Calculated properties

r2SCAN run on HfCoGe2 [P4/nmm] finished: atomic volume = 16 Å³/atom
r2SCAN run on monoclinic nickel tungstate (NiWO4) [P2/c, #13] finished: minimum optical phonon frequency at q = 0 = 98 cm-1